Simulation summary

Ga<sub>5</sub>Si in C2/m, #12 / r²SCAN / density: 5.52 g/cm^3 / energy relative to the most stable decomposition products: 97 meV per atom / cohesive energy of the solid: 3.05 eV atom⁻¹ / density of states at the Fermi level: 0.23 per eV per atom
O<sub>5</sub>RuW in P2<sub>1</sub>/c, #14 / r2SCAN+rVV10 / density: 7.85 g/cm^3 / energy relative to the most stable decomposition products: 75 meV per atom / cohesive energy of the solid: 5.98 eV atom⁻¹
CeLu<sub>2</sub>MgN<sub>4</sub> in Cmmm, #65 / r²SCAN / density: 8.76 g/cm^3 / energy relative to the most stable decomposition products: 47 meV per atom / cohesive energy of the solid: 5.83 eV atom⁻¹
AuGd<sub>2</sub>PdSe<sub>5</sub> in P2<sub>1</sub>/c, #14 / r2SCAN+rVV10 / density: 8.56 g/cm^3 / energy relative to the most stable decomposition products: 100 meV per atom / cohesive energy of the solid: 4.59 eV atom⁻¹ / density of states at the Fermi level: 0.14 per eV per atom